Cu1 Ga3 Ti5 (#193) | r²SCAN | d ln M/d ln V 4.09 | B 123 GPa
Ca3 Co1 N3 (#63) | r²SCAN | V$_{zz}$(Co) -5.67 ×10²¹ V/m² | electric field gradient asymmetry η at the cobalt nucleus 0.14 | Co quadrupolar coupling magnitude 57.6 MHz | highest nuclear quadrupole resonance frequency of cobalt 12.3 MHz
Au5 Ba2 Ga3 (#115) | r²SCAN | free-carrier plasma frequency 4.06 eV | Fermi velocity v$_F$ (rms) 6.84 ×10⁵ m/s | λ × ρ$_0$ 21.6 ×10⁻¹⁶ Ω m² | lowest free-carrier plasma energy 2.51 eV | largest principal plasma frequency 4.64 eV | ρ$_{0λ}$ along the best axis 16.8 ×10⁻¹⁶ Ω m²
C2 Co1 La1 (#76) | r²SCAN | DOS at E$_F$ 0.067 per eV per atom
LiBa3US6 (R-3c) | r²SCAN+rVV10 | Ba quadrupolar coupling magnitude 33.4 MHz | highest nuclear quadrupole resonance frequency of barium 18.8 MHz | V$_{zz}$(S) -1.27 ×10²¹ V/m² | electric field gradient asymmetry η at the sulfur nucleus 0.19 | S quadrupolar coupling magnitude 2.13 MHz | highest nuclear quadrupole resonance frequency of sulfur 1.07 MHz
C$_{17}$H$_{12}$Mn$_2$O$_5$ (#31) | r²SCAN+rVV10 shifted to the HSE06 gap | photon energy hν at the 1 per micron onset of direct absorption 3.29 eV | calculated optical absorption onset relative to E$_g$ 0.09 eV | photon energy hν at the 10 per micron onset of direct absorption 3.40 eV | direct optical absorption coefficient α at λ = 589 nm 0.00 per μm | photovoltaic efficiency limit of a 0.5 μm film from direct optical transitions 2.4 %
LaTiMnGe2 (I-4m2) | r²SCAN (remark: metallic, and in good metals electrons carry most of the heat) | bulk-to-shear modulus ratio 1.55 | longitudinal wave velocity 5.01 km s⁻¹ | shear sound velocity 2.95 km s⁻¹ | v$_m$ 3.27 km s⁻¹ | θ$_{Debye}$ 357 K | minimum phonon thermal conductivity 0.82 W/m-K
Ca2 Ge4 Ir3 Ru1 (#115) | r²SCAN | N_3d(E$_F$) of Ca in states/(eV·Ca atom) 0.25 | N_4d(E$_F$) of Ru in states/(eV·Ru atom) 0.56 | N_5d(E$_F$) of Ir in states/(eV·Ir atom) 0.43 | N_4s(E$_F$) of Ge in states/(eV·Ge atom) 0.050 | N_4p(E$_F$) of Ge in states/(eV·Ge atom) 0.32